{"compound": "hydroxylated monoclinic HfO₂(1̄11) slab carrying 2.3 terminal OH groups, 2.3 bridging OH groups and 2.3 H₂O molecules per square nanometer of surface", "system": "surface O atom (bonded to 2 H and Hf; accepting an H bond from O, donating an H bond to N, donating an H bond to O; 0.3 Å below the adsorbate-free surface's top heavy atom) beside reacted Hf(NMe2)4 (split into C6H19HfN3 (with H from the slab, on Hf and O) and C2H7N (with H from the slab, with no bond to the surface)), coverage = 0.76/nm2", "method": "r²SCAN ΔSCF on r²SCAN+rVV10 geometries", "remark": "its lab check passed, but had no case like this; other products may be lower", "O 1s BE (vs. E_vac of the adsorbate-free surface, one-point calibration to experiment) [eV]": 537.49, "O 1s binding energy shift relative to the substrate peak [eV]": 2.75, "initial-state contribution to the O 1s core-level shift relative to the substrate peak [eV]": 1.54, "final-state contribution to the O 1s core-level shift relative to the substrate peak [eV]": 1.21}
{"compound": "OH-terminated α-cristobalite SiO₂(101) bearing 4.9 single Si–OH groups per square nanometer", "system": "surface O atom (bonded to Si, and to In of the adsorbate; accepting an H bond from O; 0.4 Å below the adsorbate-free surface's top heavy atom) beside the adsorbed product of the step O-InEt2* + O3 → O-InEt(OOOEt)* (earlier: InEt3 binds at O-H and loses Et as C2H6), coverage = 0.61/nm2", "method": "HSE06 ΔSCF on r²SCAN+rVV10 geometries", "remark": "its lab check passed, but had no case like this; the product may have lower forms", "O 1s BE (vs. E_vac of the adsorbate-free surface, one-point calibration to experiment) [eV]": 536.44, "O 1s binding energy shift relative to the substrate peak [eV]": -1.52}